Calculated properties

HSE06 on r2SCAN geometries predicts that an O atom (bonded to 3 In and 1 Zn; 3.03 Å from the defect) at interstitial H (charge +1; as a hydroxyl; nearest metals Zn at 2.4 Å, Zn at 2.5 Å, Zn at 2.7 Å, In at 3.1 Å and Ga at 3.4 Å) in amorphous InGaZnO4 of low density (5.53 g/cm³) (remark: such values missed their lab check; a learned potential made the glass; includes a lasting rearrangement of the glass; the sign means little, as η is near 1) has a C_Q(¹⁷O) of -2.44 MHz.